Calculations on As on Si's site next to interstitial O in α-quartz SiO2 (space group P3221) (charge +1) with DFT-r2SCAN yield a Bader effective charge of an individual O atom at a distance of 4.0 Å from the defect center of -1.61 e.